Computed values

We ran B2GP-PLYP-D3(BJ)//ωB97X-D3(BJ) on gaseous SnCl3(hfac) (name: trichloro(hexafluoroacetylacetonato)tin) (remark: not checked against measurements) and found that its ionization energy without geometry relaxation is 10.79 eV, its first adiabatic ionization energy is 10.04 eV, its electron affinity at the fixed neutral geometry is 2.06 eV, its adiabatic electron affinity is 2.79 eV and its vertical photodetachment energy of the anion is 3.37 eV.
When gaseous Cr(C2Me2)(CO)4 (name: (2-butyne)tetracarbonylchromium) is calculated with B2GP-PLYP-D3(BJ)//ωB97X-D3(BJ) (remark: not checked against measurements), the ionization energy without geometry relaxation is 8.20 eV and the first adiabatic ionization energy is 8.15 eV.
When gaseous ReCl5 (name: rhenium pentachloride) is calculated with CCSD(T)//ωB97X-D3(BJ) (remark: not checked against measurements), the ionization energy without geometry relaxation is 9.38 eV, the first adiabatic ionization energy is 9.42 eV, the electron affinity at the fixed neutral geometry is 3.35 eV, the adiabatic electron affinity is 3.96 eV and the vertical photodetachment energy of the anion is 4.48 eV.
We ran CCSD(T)//ωB97X-D3(BJ) on gaseous AuMe(PF3) (name: methyl(trifluorophosphine)gold) (remark: not checked against measurements) and found that its ionization energy without geometry relaxation is 9.62 eV, its first adiabatic ionization energy is 9.12 eV, its adiabatic electron affinity is 0.38 eV and its vertical photodetachment energy of the anion is 3.10 eV.
When gaseous ScCl2(NiPr2) (name: dichloro(diisopropylamido)scandium) is calculated with r2SCAN-D4//ωB97X-D3(BJ) (remark: not checked against measurements), the ionization energy without geometry relaxation is 7.95 eV, the first adiabatic ionization energy is 7.53 eV, the electron affinity at the fixed neutral geometry is 0.28 eV, the adiabatic electron affinity is 0.98 eV and the vertical photodetachment energy of the anion is 1.32 eV.
We ran B2GP-PLYP-D3(BJ)//ωB97X-D3(BJ) on gaseous Si(OMe)3(dmp) (name: (3-dimethylaminopropyl)trimethoxysilane) (remark: not checked against measurements) and found that its ionization energy without geometry relaxation is 8.02 eV and its first adiabatic ionization energy is 7.13 eV.
When gaseous Sb(SiMe3)Cl2 (name: dichloro(trimethylsilyl)antimony) is calculated with PBE0-D3(BJ)//ωB97X-D3(BJ) (remark: not checked against measurements), the ionization energy without geometry relaxation is 8.40 eV, the first adiabatic ionization energy is 7.94 eV, the electron affinity at the fixed neutral geometry is 0.39 eV, the adiabatic electron affinity is 1.75 eV and the vertical photodetachment energy of the anion is 3.39 eV.
We ran B2GP-PLYP-D3(BJ)//ωB97X-D3(BJ) on gaseous NbF5(thf) (name: pentafluoro(tetrahydrofuran)niobium) (remark: not checked against measurements) and found that its ionization energy without geometry relaxation is 11.30 eV, its adiabatic ionisation energy (cation relaxes to weakly associated fragments) is 10.23 eV, its electron affinity at the fixed neutral geometry is 0.42 eV, its adiabatic electron affinity is 1.27 eV and its vertical photodetachment energy of the anion is 2.04 eV.
We ran CCSD(T)//ωB97X-D3(BJ) on gaseous MgH(NEt2) (name: (diethylamido)hydridomagnesium) (remark: not checked against measurements) and found that its ionization energy without geometry relaxation is 7.47 eV and its first adiabatic ionization energy is 7.22 eV.
When gaseous Fe(CO)4(PF3) (name: tetracarbonyl(trifluorophosphine)iron) is calculated with PBE0-D3(BJ)//ωB97X-D3(BJ) (remark: not checked against measurements; the double hybrid and the other functionals disagree), the ionization energy without geometry relaxation is 8.52 eV and the first adiabatic ionization energy is 7.68 eV.
We ran PBE0-D3(BJ)//ωB97X-D3(BJ) on gaseous P(SMe)3 (name: tris(methanethiolato)phosphine) (remark: not checked against measurements) and found that its ionization energy without geometry relaxation is 8.11 eV, its first adiabatic ionization energy is 7.58 eV, its adiabatic electron affinity is 0.19 eV and its vertical photodetachment energy of the anion is 1.65 eV.
We ran CCSD(T)//ωB97X-D3(BJ) on gaseous Ru(allyl)I(CO) (name: (allyl)(carbonyl)iodoruthenium) (remark: not checked against measurements) and found that its ionization energy without geometry relaxation is 8.42 eV, its first adiabatic ionization energy is 8.09 eV and its adiabatic electron affinity is 1.84 eV.